Simulation summary

Crystal & System & Method & Remark & Result \\
\hline
a-InGaZnO$_4$ & O atom (bonded to 3 In and 1 Ga; 2.92 Å from the defect) at interstitial H (charge -1; as a hydroxyl; nearest metals Zn at 2.4 Å, Zn at 2.5 Å, Zn at 2.6 Å, In at 2.6 Å and Ga at 2.8 Å) & LAK on r²SCAN geometries & such values missed their lab check; a learned potential made the glass; it may ionize in a larger cell; metals trap two of the electrons, and in HSE06 such forms are almost never as stable as charge +1 & C_Q(¹⁷O) 1.85 MHz \\
amorphous indium gallium zinc oxide with an atomic ratio of In:Ga:Zn = 1:2:1 & O atom (bonded to 1 In, 1 Ga and 1 Zn; to 1 In, 2 Ga and 1 Zn without the defect; 2.09 Å from the defect) at interstitial H (charge +1; as a hydroxyl; nearest metals Zn at 2.4 Å, In at 2.6 Å, In at 2.6 Å, Ga at 2.9 Å and Ga at 3.0 Å) & DFT (r2SCAN) & such values missed their lab check; a learned potential made the glass & C_Q(¹⁷O) 4.46 MHz; quadrupolar asymmetry 0.33 \\
amorphous indium gallium zinc oxide with an atomic ratio of In:Ga:Zn = 5:1:6 & O atom (bonded to 2 In and 2 Zn; 3.04 Å from the defect) at an O vacancy (charge 0; the missing O was bonded to 3 In; nearest metals In at 1.3 Å, In at 2.2 Å, In at 3.0 Å, Zn at 3.3 Å and In at 3.3 Å) & HSE06 on r²SCAN geometries & such values missed their lab check; a learned potential made the glass; includes a lasting rearrangement of the glass & C_Q(¹⁷O) -1.92 MHz \\
amorphous indium gallium zinc oxide with an atomic ratio of In:Ga:Zn = 3:1:2 & O atom (bonded to 2 In, 1 Ga and 1 Zn; 3.36 Å from the defect) at interstitial H (charge +1; as a hydroxyl; nearest metals Zn at 2.3 Å, Zn at 2.3 Å, Zn at 2.5 Å, In at 2.6 Å and In at 2.7 Å) & DFT (r2SCAN) & such values missed their lab check; a learned potential made the glass & C_Q(¹⁷O) -1.75 MHz; quadrupolar asymmetry 0.06 \\
amorphous indium gallium zinc oxide with an atomic ratio of In:Ga:Zn = 2:1:1 & O atom (bonded to 1 In, 1 Ga and 2 Zn; 2.47 Å from the defect) at an O vacancy (charge 0; the missing O was bonded to 1 In, 1 Ga and 1 Zn; nearest metals Ga at 1.5 Å, In at 1.7 Å, Zn at 2.0 Å, Ga at 3.1 Å and Zn at 3.5 Å) & HSE06 on r²SCAN geometries & such values missed their lab check; a learned potential made the glass & C_Q(¹⁷O) -3.46 MHz \\
a-GaZnO (Ga:Zn = 1:5) & O atom (bonded to 1 Ga and 2 Zn; 2.93 Å from the defect) at an O vacancy (charge +2; the missing O was bonded to 1 Ga and 3 Zn; nearest metals Zn at 2.1 Å, Zn at 2.2 Å, Zn at 2.3 Å, Ga at 2.4 Å and Zn at 3.5 Å) & LAK on r²SCAN geometries & such values missed their lab check; a learned potential made the glass; includes a lasting rearrangement of the glass & C_Q(¹⁷O) 4.70 MHz \\
amorphous In-Ga-Zn oxide (In:Ga:Zn = 2:2:1) & O atom (bonded to 3 Ga and 1 Zn; to 2 Ga and 1 Zn without the defect; 3.12 Å from the defect) at interstitial H (charge -1; as a hydroxyl; nearest metals Ga at 2.3 Å, Ga at 2.8 Å, In at 2.9 Å, Zn at 2.9 Å and In at 3.3 Å) & HSE06 on r²SCAN geometries & such values missed their lab check; a learned potential made the glass; metals trap two of the electrons, and in HSE06 such forms are almost never as stable as charge +1; includes a lasting rearrangement of the glass & C_Q(¹⁷O) 3.89 MHz \\
amorphous indium gallium zinc oxide with an atomic ratio of In:Ga:Zn = 10:1:1 & O atom (neighbours In at 2.15 Å (which has 3 O), In at 2.17 Å (5 O), In at 2.19 Å (5 O), In at 2.37 Å (6 O); 2.45 Å from the defect) at an O vacancy (charge 0; the missing O was bonded to 3 In; nearest metals In at 1.5 Å, In at 1.9 Å, In at 2.6 Å, In at 3.0 Å and In at 3.5 Å) & LAK on r²SCAN geometries & such values missed their lab check; a learned potential made the glass & C_Q(¹⁷O) 1.63 MHz; quadrupolar asymmetry 0.30 \\
amorphous In-Ga-Zn oxide (In:Ga:Zn = 2:1:2) & O atom (bonded to 2 In and 1 Ga at 1.83 to 2.09 Å), defect-free, quenched sample 3 & HSE06 on r²SCAN geometries & such values missed their lab check; a learned potential made the glass & C_Q(¹⁷O) 5.69 MHz \\
amorphous indium gallium zinc oxide with an atomic ratio of In:Ga:Zn = 1:3:6 & O atom (bonded to 2 Ga and 1 Zn; 2.63 Å from the defect) at an O vacancy holding one H (charge -1; as H on metal; the missing O was bonded to 2 Ga and 2 Zn; nearest metals Ga at 1.8 Å, Ga at 2.2 Å, Zn at 2.4 Å, Zn at 2.6 Å and Zn at 2.9 Å) & HSE06 on r²SCAN geometries & such values missed their lab check; a learned potential made the glass; metals trap two of the electrons, and in HSE06 such forms are almost never as stable as charge +1 & C_Q(¹⁷O) 4.59 MHz \\
a-InGaO (In:Ga = 3:1) & O atom (bonded to 2 In and 1 Ga; 2.67 Å from the defect) at an O vacancy holding one H (charge -1; as H on metal; the missing O was bonded to 2 In and 2 Ga; nearest metals Ga at 2.0 Å, In at 2.2 Å, In at 2.4 Å, Ga at 2.5 Å and Ga at 3.3 Å) & HSE06 on r²SCAN geometries & such values missed their lab check; a learned potential made the glass; it may ionize in a larger cell; metals trap two of the electrons, and in HSE06 such forms are almost never as stable as charge +1; includes a lasting rearrangement of the glass & C_Q(¹⁷O) 4.59 MHz \\
amorphous In-Ga-Zn oxide (In:Ga:Zn = 1:1:2) & O atom (bonded to 4 Zn; 3.18 Å from the defect) at an O vacancy (charge 0; the missing O was bonded to 2 Ga and 1 Zn; nearest metals Ga at 1.6 Å, Ga at 1.6 Å, Zn at 2.4 Å, Zn at 3.2 Å and Zn at 3.6 Å) & LAK on r²SCAN geometries & such values missed their lab check; a learned potential made the glass & C_Q(¹⁷O) -2.50 MHz \\
amorphous In-Ga-Zn oxide (In:Ga:Zn = 1:4:1) & O atom (bonded to 1 In, 1 Ga and 1 Zn at 1.87 to 2.21 Å), defect-free, quenched sample 1 & r²SCAN with semicore states & such values missed their lab check; a learned potential made the glass & C_Q(¹⁷O) 4.66 MHz \\
a-Ga$_2$O$_3$ & O atom (bonded to 3 Ga at 1.82 to 2.01 Å) (the higher in coupling of 2 such), quenched sample no. 4, free of defects & r²SCAN with semicore states & such values missed their lab check; a learned potential made the glass & C_Q(¹⁷O) 6.31 MHz \\
amorphous indium gallium zinc oxide with an atomic ratio of In:Ga:Zn = 1:3:2 & O atom (bonded to 3 Ga; 2.69 Å from the defect) at an O vacancy holding one H (charge +1; as H on metal; the missing O was bonded to 1 In and 3 Ga; nearest metals Ga at 1.6 Å, Ga at 2.3 Å, In at 2.4 Å, Ga at 2.5 Å and Ga at 3.1 Å) & DFT (r2SCAN) & such values missed their lab check; a learned potential made the glass & C_Q(¹⁷O) 6.21 MHz; quadrupolar asymmetry 0.25 \\
amorphous In-Ga-Zn oxide (In:Ga:Zn = 4:2:3) & O atom (bonded to 3 In and 1 Zn; 3.32 Å from the defect) at an O vacancy (charge +2; the missing O was bonded to 2 In, 1 Ga and 1 Zn; nearest metals Zn at 2.0 Å, In at 2.2 Å, Ga at 2.3 Å, In at 2.6 Å and Zn at 3.1 Å) & DFT (r2SCAN) & such values missed their lab check; a learned potential made the glass & C_Q(¹⁷O) 3.64 MHz; quadrupolar asymmetry 0.87 \\
a-GaZnO (Ga:Zn = 1:2) & O atom (bonded to 1 Ga and 2 Zn; 3.71 Å from the defect) at interstitial H (charge -1; as a hydroxyl; nearest metals Ga at 2.3 Å, Zn at 2.3 Å, Zn at 2.4 Å, Zn at 2.6 Å and Zn at 2.7 Å) & HSE06 on r²SCAN geometries & such values missed their lab check; a learned potential made the glass; metals trap two of the electrons, and in HSE06 such forms are almost never as stable as charge +1; includes a lasting rearrangement of the glass & C_Q(¹⁷O) 3.20 MHz \\
a-InZnO (In:Zn = 1:1) & O atom (bonded to 2 In and 2 Zn; 3.83 Å from the defect) at interstitial H (charge -1; as H on metal; nearest metals Zn at 1.7 Å, In at 1.8 Å, In at 3.1 Å, Zn at 3.1 Å and In at 3.3 Å) & LAK on r²SCAN geometries & such values missed their lab check; a learned potential made the glass; usually not the lowest form at this charge; includes a lasting rearrangement of the glass & C_Q(¹⁷O) 2.47 MHz \\
amorphous indium gallium zinc oxide with an atomic ratio of In:Ga:Zn = 5:1:3 & O atom (bonded to 3 In; to 3 In and 1 Ga without the defect; 3.00 Å from the defect) at an O vacancy holding two H (charge 0; as two H on metals; the missing O was bonded to 3 In and 1 Zn; nearest metals In at 1.9 Å, In at 2.5 Å, In at 2.5 Å, Zn at 2.6 Å and In at 3.6 Å) & LAK on r²SCAN geometries & such values missed their lab check; a learned potential made the glass & C_Q(¹⁷O) 2.88 MHz \\
amorphous indium gallium zinc oxide with an atomic ratio of In:Ga:Zn = 2:1:3 & O atom (bonded to 2 In and 1 Ga; 3.01 Å from the defect) at interstitial H (charge +1; as a hydroxyl; nearest metals Zn at 2.5 Å, Zn at 2.5 Å, In at 2.7 Å, Zn at 2.7 Å and In at 3.0 Å) & LAK on r²SCAN geometries & such values missed their lab check; a learned potential made the glass; the sign means little, as η is near 1 & C_Q(¹⁷O) -4.41 MHz \\
a-In$_2$O$_3$ & O atom (neighbours In at 2.09 Å (which has 6 O), In at 2.14 Å (5 O), In at 2.17 Å (6 O), In at 2.20 Å (5 O); 3.01 Å from the defect) at an O vacancy (charge 0; the missing O was bonded to 4 In; nearest metals In at 1.6 Å, In at 1.8 Å, In at 2.2 Å, In at 2.5 Å and In at 3.6 Å) & DFT (r2SCAN) & such values missed their lab check; a learned potential made the glass & C_Q(¹⁷O) -1.72 MHz; quadrupolar asymmetry 0.19 \\
amorphous In-Ga-Zn oxide (In:Ga:Zn = 1:1:4) & O atom (bonded to 2 In and 1 Ga; 3.95 Å from the defect) at interstitial H (charge -1; as a hydroxyl; nearest metals Zn at 2.3 Å, In at 2.6 Å, Ga at 2.7 Å, In at 2.8 Å and Ga at 2.8 Å) & DFT (r2SCAN) & such values missed their lab check; a learned potential made the glass; it may ionize in a larger cell; metals trap two of the electrons, and in HSE06 such forms are almost never as stable as charge +1 & C_Q(¹⁷O) 3.76 MHz; quadrupolar asymmetry 0.59 \\